First-principles data

Fe₂VCSn (P4/mmm) | PBEsol+DMFT (remark: not the ground state) | calculated band gap: 0.00 eV
chalcopyrite copper aluminum diselenide (I4̄2d), under uniaxial strain of +0.5% in the [001] direction | LDA | calculated band gap: 0.87 eV [measured: unstrained CuAlSe2 (chalcopyrite, I-42d): band gap = 2.67 eV]